First-principles data

[PBEsol ΔSCF on r²SCAN+rVV10 geometries] clean Si-Co-Si trilayer-terminated CoSi₂(111), O atom (bonded to H and C, and to Si of the surface) of intact adsorbed MeOH, surface coverage 0.91 nm⁻² (remark: its lab check passed, but had no case like this): core-level O 1s binding energy (from the Fermi level, calibrated to one measured line) = 534.20 eV